Computed values

When a Ga atom (bonded to 5 O; to 4 O without the defect; 3.48 Å from the defect) at an O vacancy (charge +2; the missing O was bonded to 1 In and 3 Zn; nearest metals Zn at 2.0 Å, In at 2.2 Å, Zn at 2.4 Å, Zn at 2.7 Å and Zn at 3.3 Å) in amorphous InGaZnO4 is calculated with r2SCAN (remark: such values missed their lab check; a learned potential made the glass; includes a lasting rearrangement of the glass; the sign means little, as η is near 1), the quadrupole coupling C_Q of ⁷¹Ga is -15.9 MHz and the field-gradient asymmetry η is 0.91.